First-principles data

A Nb-for-Ta substitution in orthorhombic TaWSi (space group Pnma) (on 1 of 8 sublattice sites) was studied in DFT (PBEsol), where its substitution energy E_sub equals -0.16 eV. Within r2SCAN+rVV10, a C-for-N substitution in cubic W3Ni2N (space group P4_132) (on 1 of 4 sublattice sites) is found to have a substitution energy E_sub of 0.98 eV.